Formula & Case & Theory & Remark & Areal density of Zr(film)–Ta(electrode) contacts [per nm²] & Shortest distance from a film zirconium atom to an electrode tantalum atom [angstrom] & Average Zr(film)–Ta(electrode) bond length [angstrom] \\
\hline
a shorted capacitor of tetragonal (P42/nmc) ZrO2 (100) between Ta-ended TaN(111) electrodes & 8 cation planes thick, clamped to the polar phase's lattice, pseudocubic indices, fourfold axis in the plane along the polar phase's long axis, rock-salt TaN strained to fit the film, abrupt single-domain model, at the narrower of its two interfaces & r2SCAN+rVV10 & not checked against measurements; an electrode reconstructed & 26.3 & 2.92 & 3.37 \\